Computed values

hexagonal intermetallic Ru3Ga in P63/mmc / MACE-MPA-0 (machine-learned potential) (remark: without LO-TO splitting) / highest zone-center phonon 208 cm-1
WMn2Sn in Fm-3m, Ti substituting for W, 25% Ti / PBEsol (remark: doubtful) / density of states within about 0.4 eV of the Fermi level 0.677 states/eV per atom
trirutile-type Ta2MgO6 (001) surface, 13.9 Å film / PBE / mean distance to the nearest neighbour 1.937 Å / distance between the film's outermost nuclei 13.25 Å / shortest distance between two atoms 1.862 Å
hexagonal HfC (hafnium carbide) in P63mc, neutral vacancy on the carbon sublattice (V_C) (site 2 of 2), 32-atom cell / PBE / mean outward shift of the defect site's first shell of neighbours 0.006 Å / largest shift of a host atom 0.179 Å